Computed values

1. polar o-phase (Pca21) ZrO$_2$ (011) film with 12 layers of metal ions and vacuum on both sides, polar axis c, 1×2 cell, with 1 × (O²⁻ added on the positive face and O²⁻ taken off on the negative face) per 76 Å² cell: r2SCAN+rVV10 (remark: not checked against measurements) expansion (+) or contraction (−) of the 1–2 cation layer spacing relative to bulk (numbering starts at the face the polarization points toward) -16.6 %, expansion (+) or contraction (−) of the 2–3 cation layer spacing relative to bulk (numbering starts at the face the polarization points toward) 4.9 %, expansion (+) or contraction (−) of the 3–4 cation layer spacing relative to bulk (numbering starts at the face the polarization points toward) -2.5 %, expansion (+) or contraction (−) of the 4–5 cation layer spacing relative to bulk (numbering starts at the face the polarization points toward) 0.5 %, expansion (+) or contraction (−) of the 5–6 cation layer spacing relative to bulk (numbering starts at the face the polarization points toward) -0.8 %, expansion (+) or contraction (−) of the 6–7 cation layer spacing relative to bulk (numbering starts at the face the polarization points toward) 0.3 %
2. free-standing (111) slab of nonpolar orthorhombic (Pbcn) HfO$_2$ with 8 cation layers, indexed on a 4.9 × 5.7 × 5.2 Å cell, bare: r2SCAN+rVV10 (remark: this method missed its lab check) cation interlayer relaxation Δd_1,2 vs. bulk (counted from the surface inward, top and bottom averaged) -0.2 %, cation interlayer relaxation Δd_2,3 vs. bulk (counted from the surface inward, top and bottom averaged) 0.2 %, cation interlayer relaxation Δd_3,4 vs. bulk (counted from the surface inward, top and bottom averaged) 0.0 %, cation interlayer relaxation Δd_4,5 vs. bulk (counted from the surface inward, top and bottom averaged) 0.1 %
3. antipolar o-Hf$_{0.5}$Zr$_{0.5}$O$_2$ (100) film (Pbca, freestanding, 6 cation layers thick), indexed on a 10.0 × 5.2 × 5.1 Å cell, Hf and Zr in alternate planes, with 2 × (O replaced by 2 F) on each face per 27 Å² cell: r2SCAN+rVV10 (remark: not checked against measurements) cation interlayer relaxation Δd_1,2 vs. bulk (counted from the surface inward, top and bottom averaged) 10.1 %, cation interlayer relaxation Δd_2,3 vs. bulk (counted from the surface inward, top and bottom averaged) -1.0 %, cation interlayer relaxation Δd_3,4 vs. bulk (counted from the surface inward, top and bottom averaged) 1.7 %